Computed values

At the LAK on r²SCAN geometries level, an O atom (bonded to 1 In, 1 Ga and 1 Zn; 3.99 Å from the defect) at interstitial H (charge +1; as a hydroxyl; nearest metals Zn at 2.4 Å, Zn at 2.6 Å, In at 2.7 Å, Ga at 3.0 Å and In at 3.0 Å) in amorphous InGaZnO₄ quenched at 270 K/ps (remark: such values missed their lab check; a learned potential made the glass; includes a lasting rearrangement of the glass) shows an electric quadrupole coupling constant C_Q of the O-17 nucleus of 4.60 MHz.